Simulation summary

HfZr intermetallic (space group P-6m2, #187), +1% (0001) biaxial strain by DFT (PBEsol) => density of states within about 0.2 eV of the Fermi level 0.895 states/eV per atom, mean Fermi velocity 3.155 10⁵ m/s, energy relative to the unstrained cell 2.641 meV/atom, mean in-plane stress, positive in tension 1.797 GPa
GaAl5N6 (space group P3m1), on the lattice of InAl5N6 by DFT (PBEsol) => mean distance to the nearest neighbour 1.935 Å, mean distance from the Ga site to its 4 nearest neighbours 1.970 Å
InGaCuO4 (indium gallium copper oxide) (space group R3m, #160), uniaxial [0001] strain of -2% by DFT (PBEsol) => density of states within about 0.2 eV of the Fermi level 0.240 states/eV per atom, spin polarisation near the Fermi level -89.66 %, largest spin moment on one atom 0.614 μB, energy relative to the unstrained cell 1.647 meV/atom, uniaxial stress, positive in tension -2.812 GPa
HfTiSn2O8 (hafnium titanium tin oxide) (space group I-42m, #121) by DFT-LDA => hole mass (harmonic mean over directions) 4.739 m_e
Fe2CoCu intermetallic (space group P2/m, #10), +3.6% (001) biaxial strain by DFT (PBE) => volume 12.2 Å³ per atom
FePS3 (space group C2/m) by hybrid DFT (HSE06) => net magnetic moment 0.80 μB per atom
RuCoNiGe6 (ruthenium cobalt nickel germanide) (space group Imm2, #44), at the lattice parameters of RuCoNiSi6 by DFT (PBE) => density of states within about 0.2 eV of the Fermi level 0.351 states/eV per atom
ScInN2 (scandium indium nitride) (space group R-3m, #166), +2% (0001) biaxial strain by DFT (PBE) (remark: without LO-TO splitting) => highest zone-center phonon frequency 540 cm⁻¹
wurtzite BeTe, ε = +1.5% along [11-20], all other strain components zero by GFN1-xTB (tight binding) => energy relative to the unstrained cell 2.547 meV/atom, uniaxial stress, positive in tension 2.502 GPa
Hg3Zn (space group Pm-3m) by DFT (PBEsol) => lattice constant a 4.378 Å, density 13.20 g/cm³, mean distance to the nearest neighbour 3.096 Å, shortest distance from Hg to another atom 3.096 Å
AsP, sheet, -0.75% biaxial strain in its plane by PBE+D3 => electron affinity 3.94 eV
YLuO3 (yttrium lutetium oxide) (space group P3m1, #156) by MACE-MPA-0 (machine-learned potential) => shear modulus (Hill average) 49.00 GPa, Young's modulus (Hill average) 133.0 GPa, elastic constant C11 263.8 GPa, elastic constant C12 148.3 GPa, elastic constant C13 104.1 GPa, elastic constant C33 191.9 GPa
rock-salt TiN (space group Fm-3m), -2% uniaxial strain along [001] by PBE+D3(BJ)-ATM => density of states at the Fermi level 0.402 states/eV per atom, mean Fermi velocity 7.326 10⁵ m/s, energy relative to the unstrained cell 7.808 meV/atom, uniaxial stress, positive in tension -13.70 GPa
BiVBr6 (bismuth vanadium bromide), isolated sheet, uniaxial Δa/a0 = +1%, with a the shortest lattice vector by hybrid DFT (HSE06) => net magnetic moment 0.25 μB per atom
SnSi5C3Ge3 (space group Cm, #8) by DFT (PBEsol) => formation energy 0.23 eV per atom
Mg4SeTe3 (space group P3m1, #156) by DFT (PBE) => hole mass (harmonic mean over directions) 0.520 m_e